Computed values

* lanthanum rhodium aluminum germanide (La3RhAl3Ge2) in P31m, trigonal, neutral N interstitial (N_i), calculated in a cell of 27 atoms: PBEsol electronic DOS in a window of about ±0.4 eV centered on the Fermi energy 0.468 states/eV per atom
* iron aluminum silicide (Fe3AlSi2) in P6/mmm, hexagonal: PBEsol electronic DOS in a window of about ±0.4 eV centered on the Fermi energy 0.653 states/eV per atom, spin polarisation in the vicinity of the Fermi level -54.49 %, maximum atom-resolved spin moment 1.385 μB, magneto-crystalline anisotropy energy per atom (positive values indicate an easy axis) 0.103 meV/atom, K_MCA (> 0 for an easy axis) 1.261 MJ/m³, element-resolved orbital moment for the most magnetic element 0.048 μB
* H2NiC2N4 in Pnnm, Sb substituting for Ni, 1 in 4: TPSS (remark: doubtful) calculated widest gap in the density of states around EF 1.115 eV
* Hf2IrCo2 intermetallic in P4/mbm, tetragonal: PBEsol+SOC electronic DOS in a window of about ±0.2 eV centered on the Fermi energy 0.852 states/eV per atom